Simulation summary

Calculations on hexagonal TaSi₂ [P6₂22] (C40 crystal, stretched in the [101̄0] direction, cell otherwise free to relax) with r²SCAN yield a lowest phonon frequency at 12.5% tensile strain (small-supercell wavevectors, translational modes excluded, negative if imaginary) of 2.10 THz.
With r2SCAN+rVV10, we obtain for H-terminated Ge(110) (one H per top Ge atom) with 2.9 HCl per nm² adsorbed (cell area 1.36 nm²) (remark: a rebuilt layer, which a real surface needn't reach) an average Bader atomic charge before the modification, for lifted surface Ge bonded to 2 of the added Cl of 0.31 e, a mean q_Bader(Ge) after modification, lifted surface Ge bonded to 2 added Cl atoms of 1.25 e, an initial (pre-modification) average length of the surviving Ge–Ge back bonds of a lifted surface Ge that gains 2 Cl from the added atoms of 2.432 Å and a bond length d_avg after modification (unbroken backbonds to Ge neighbors, lifted surface Ge coordinated to 2 added Cl) of 2.425 Å.
Calculations on a C atom (in C2H3O2; bonded to 3 H and C) of reacted acetic acid (split into C2H3O2 (on Ta) and H (on O)) on amorphous Ta₂O₅ surface at a coverage of 4.7 OH per nm² (areal coverage of 0.79 per square nanometer) with r2SCAN ΔSCF on r2SCAN+rVV10 geometries (remark: its lab check passed, but had no case like this; one small patch, and a learned potential made the glass; the surface is metastable, as it has a lower form; other products may be lower) yield a BE(C 1s) relative to E_vac of the surface prior to adsorption (single-line experimental calibration) of 289.53 eV.
Calculations on Cl diffusing interstitially in tetragonal Ti₂N [P4₂/mnm] (in its equilibrium configuration Cl kicks out a host N atom and occupies its site) with r2SCAN+rVV10 on rescaled r2SCAN geometries (remark: not checked against measurements; the lowest interstitial has a host atom off its site, which may take a high barrier to reach; in the undisturbed crystal it would dissolve less, bind to vacancies more strongly and perhaps move faster; reaching this path from the most stable site may cost more) yield a diffusion barrier along [001] without ZPE correction of 0.25 eV and a ZPE-corrected migration barrier in the [001] direction (ZPE from r2SCAN) of 0.23 eV.
With LDA, we obtain for CaTiO₃ perovskite with 2 Na on Ca sites and 1 oxygen vacancy per 8 f.u. (lowest-energy configuration found, zero stress, space group P1, pseudocubic axes a ≤ b ≤ c, single-domain response at 0 K and constant strain) (remark: the same calculation in r2SCAN+rVV10 missed its lab check; the perovskite cell's tilts and polarity may come from its cation order; seems to include a switch that may be irreversible; the cell is polar, so this may be a frozen ferroelectric's response; r2SCAN+rVV10 overestimates undoped CaTiO3's permittivity) a secant permittivity along c between ±1 MV/cm of 128, an induced polarization at 1 MV/cm in the stiffer direction along the c axis of 8.96 μC/cm2, a charged energy density at 1 MV/cm along c, in the less polarisable sense of 3.87 J/cm³, a field-induced polarisation along c at 1 MV/cm, softer sense of 13.49 μC/cm2 and a stored energy density at 1 MV/cm along c (softer field polarity) of 4.04 J/cm³.
Calculations on the gas-phase ion-pair formation e⁻ + YCl2(NEt2) → YCl(NEt2)⁺ (rearranged) + Cl⁻ + e⁻ with r2SCAN-D4//ωB97X-D3(BJ) (remark: not checked against measurements) yield a thermochemical reaction threshold ΔE(0 K) of 7.24 eV.
Calculations on Ir(cod)Cp adsorbed on Ir(211) precovered with 7.7 NH per nm² (1.82 nm² cell, cod: 1,5-cyclooctadiene) with rev-vdW-DF2 yield a shortest bond from adsorbate Ir to surface Ir of 2.64 Å, a shortest C–Ir bond length between adsorbate and surface of 2.11 Å, a max. Ir-C bond length (adsorbate) of 2.23 Å and a longest carbon-carbon bond length in the adsorbate of 1.55 Å.
With r2SCAN molecular dynamics, we obtain for the recoil ejection of Br from the surface of rearranged form of bare monoclinic HfO2(001), then modified (O replaced by 2 Br: 0.9 per nm²) (kick along the outward normal to the Br atom, which has 1 Br-Hf bond to the surface and is outermost, 1.06 nm² cell at 0 K, one trajectory after a recoil of 6.005 eV) (remark: the fragment may still share charge with the slab where its flight was stopped) a restoring force F acting on the recoiling Br atom at 14.9 fs of 1.96 eV/Å, a restoring force F acting on the recoiling Br atom at 30.66 fs of 2.02 eV/Å, a restoring force F acting on the recoiling Br atom at 45.26 fs of 1.76 eV/Å, a restoring force F acting on the recoiling Br atom at 63.26 fs of 1.42 eV/Å, a restoring force F acting on the recoiling Br atom at 84.26 fs of 1.12 eV/Å and a restoring force F acting on the recoiling Br atom at 111.26 fs of 0.73 eV/Å.
Calculations on randomly placed Rh atoms on Al sites in Al [Fm-3m] (12.0 per 100 lattice sites) with GGA-PBEsol yield a typical Rh–Rh NN distance of 3.08 Å, a typical dNN(Rh→Al) of 2.63 Å and a typical Al–Al NN distance of 2.72 Å.
Calculations on the cleavage of the Ge-H bond of GeH₂(SiH₃)-H (a cluster model of SiGe) by HF with H₃O⁺ in aqueous solution (explicit solvation by 3 extra waters, 1 molar etchant in preassociated form, direct channel, not via an adduct) with r2SCAN-D4/SMD//B3LYP-D4 (remark: this method missed its lab check; ωB97M-V's barriers for Ge and SiGe are far above those from measured etch rates) yield an activation free energy at 25 °C (largest rise from the reactants or any earlier minimum) of 122.2 kJ mol⁻¹ and a log10 of the reaction rate per bond in 1/s from the Eyring equation at 25 °C with the preassociated etchant complex at 1 M of -8.6.
Calculations on solid Ta(iPr-amd)(C5Me5)(NtBu) (molecules packed in space group P212121, Z(primitive) = 4) with rev-vdW-DF2 yield a mean bond length ⟨d(Ta–N)⟩ of 2.062 Å, a mean bond length ⟨d(Ta–C)⟩ of 2.460 Å, a closest intermolecular C···C contact of 3.19 Å, a nearest C–H distance between neighboring molecules of 2.70 Å and a closest intermolecular H···H contact of 2.16 Å.
With PBEsol on r2SCAN+rVV10 geometries, we obtain for the short-circuited Mo(110)/Pca2_1-ZrO₂(001)/Mo(110) heterostructure (8 cation planes thick, bcc Mo strained to fit the film, abrupt single-domain model, polarization counted from cubic fluorite, with 1 O added for each outermost cation at its top interface, polarized away from the top interface) (remark: not checked against measurements) an out-of-plane electric field in the film (negative when opposite to the polarization) of -1.3 MV/cm.
Calculations on polar orthorhombic (Pca21) HfO2 with N on 1.56% of the anion sites and H on 1.56% of the anion sites (stress-free, Hf32O62NH cell, uniform polarization reversal with oxygen crossing the cation planes, through Pbcm) with r²SCAN (remark: the same calculation in r2SCAN+rVV10 missed its lab check; real films switch at far lower fields) yield an intrinsic coercive field from the maximum slope of the switching path, forward of 19.9 MV/cm and an Ec (intrinsic, max. path slope, backward) of 19.9 MV/cm.
Calculations on H* on Cl-precovered (7.2 nm⁻²) Ru/Si-terminated CsCl-type RuSi(110) (A = 0.97 nm²) with rev-vdW-DF2 (remark: this method missed its lab check on clean surfaces) yield a formation energy referenced to gas-phase H₂ of -0.05 eV and a weakening of adsorption relative to the clean surface (positive if weaker) of 0.18 eV.
Calculations on the gas-phase reaction Hf(CH3O)(MeCp)2(CH3) + SiH3OSiOSiH3 → Hf(Si(CH3)(OSiH3)2)(CH3O)(MeCp)2 (second reactant: a molecular model of a twofold Si, which is a silylene; surface modeled: silica) with transition-state theory with Eckart tunneling on r2SCAN-D4//ωB97X-D3(BJ) (remark: not checked against measurements; overstated, as the saddle lies below the reactants) yield a decadic logarithm of the reaction rate constant in cm³ per molecule per second at 100 °C in the high-pressure limit of -16.3, a decadic logarithm of the reaction rate constant in cm³ per molecule per second at 200 °C in the high-pressure limit of -16.4, a decadic logarithm of the reaction rate constant in cm³ per molecule per second at 300 °C in the high-pressure limit of -16.4 and a decadic logarithm of the reaction rate constant in cm³ per molecule per second at 400 °C in the high-pressure limit of -16.5.
With collision-limit rate theory on PBE0-D3(BJ)//ωB97X-D3(BJ), we obtain for the gas-phase abstraction ScCp2Cl + GeH3 → ScCp2 + GeH3Cl (remark: not checked against measurements; no saddle was found, and the real rate may be far lower) a log10 of an upper limit on the rate constant (cm³ molecule⁻¹ s⁻¹) at 100 °C in the high-pressure limit of -19.6, a log10 of an upper limit on the rate constant (cm³ molecule⁻¹ s⁻¹) at 200 °C in the high-pressure limit of -17.5, a log10 of an upper limit on the rate constant (cm³ molecule⁻¹ s⁻¹) at 300 °C in the high-pressure limit of -16.1 and a log10 of an upper limit on the rate constant (cm³ molecule⁻¹ s⁻¹) at 400 °C in the high-pressure limit of -15.1.
With HSE06, we obtain for interstitial oxygen near the interfaces of a HfO₂/SiO₂ bilayer dielectric on Si(001) (0.1 Å into the amorphous SiO2 from interface 2, the first interface of SiO2 with HfO2, bonded to 1 Hf + 1 O + 1 Si at charge 0, bonded to 1 Hf + 1 Si at charge -2) (remark: one site in one model; its depth differs with its charge; this method missed its lab check) a Fermi contact coupling of 17O at the atom carrying the most spin, charge state -1 of -62.5 MHz.
With r²SCAN, we obtain for RuAl (CsCl prototype), Σ5 (210)[001] symmetric tilt GB, W on Al site (Al-site substitution at the loosest site, GB area per solute 1.19 nm²) (remark: not checked against measurements) a ΔE_seg from a substitutional site in bulk RuAl (negative = attractive) of 0.17 eV.
With GGA-PBEsol, we obtain for substitutional Cl on the Si site at the Si-terminated NiSi₂(111)/Ta-terminated WC-type TaN(0001) coincidence interface (one solute atom per 0.88 nm², with TaN strained -1% and -1% to fit a 7:12 surface-cell match at 10.9° rotation) (remark: the same calculation in r2SCAN missed its lab check; an idealized interface, with no sites tried inside the TaN; the conductor would break within itself first) a Δ(2γ_int) per solute atom in the Rice-Wang model, solute on the TaN fracture surface (negative = embrittling) of -4.04 eV.
Calculations on Sb in solid solution in cubic TiN [Fm3̄m] (element-rich limits at μi = μi(pure element) or where a vacancy formation energy reaches zero, other compounds neglected) with optB86b-vdW on r2SCAN geometries (remark: the same calculation in r2SCAN missed its lab check) yield a Ti-rich equilibrium activation enthalpy of diffusion via V_Ti, with its most stable site as the zero of energy of 5.87 eV, an equilibrium activation energy for diffusion by the N vacancy mechanism, relative to its most stable site (Ti-rich limit) of 3.53 eV, an equilibrium activation energy for diffusion by the Ti vacancy mechanism, relative to its most stable site (N-rich limit) of 3.36 eV and a N-rich equilibrium activation enthalpy of diffusion via V_N, with its most stable site as the zero of energy of 11.07 eV.
With r²SCAN, we obtain for carbon trapped by the nitrogen vacancy in cubic HfN [Fm3̄m] (nearest neighbors of C: 6 Hf) (remark: rough, from a coarse k-mesh) an Ω_rel of 1.9 Å3.
With LAK on r2SCAN geometries, we obtain for an O atom (bonded to 2 In and 2 Zn; 3.10 Å from the defect) at interstitial H (charge -1; as a hydroxyl; nearest metals Zn at 2.5 Å, Zn at 2.6 Å, Zn at 2.6 Å, Zn at 2.7 Å and In at 2.7 Å) in amorphous In-Zn oxide (In:Zn = 1:5) (remark: such values missed their lab check; a learned potential made the glass; it may ionize in a larger cell; metals trap two of the electrons, and in HSE06 such forms are almost never as stable as charge +1; includes a lasting rearrangement of the glass) an electric quadrupole coupling constant C_Q of the O-17 nucleus of 2.62 MHz.
With r2SCAN+rVV10, we obtain for the reaction W-O + HCl → W-Cl + H-O of one molecule with one W-O bond in WO₃ in non-crystalline form (at a typical W–O–W linkage of 124°, breaking bond 1.81 Å, target W bonded to 4 O, leaving O to 2 W) (remark: barely checked against measurements; a learned potential made the glass; its cells are open ones, with large voids; probably about 0.2 eV too low, to judge by coupled cluster on molecules; the search is unsure in glasses with a metal; the attacked bond doesn't fully break) a transition-state energy relative to the gas-phase molecule and pristine glass of 0.50 eV and an energy barrier relative to the most stable pre-reaction complex at the bond of 1.03 eV.
With r2SCAN+rVV10, we obtain for CH3CH2OH on clean Ru(101̄0) (molecular adsorption, coverage 1.09 nm⁻²) a net charge of the adsorbed species by Bader partitioning of 0.04 e and an adsorbate-induced work-function shift, Δφ of -1.12 eV.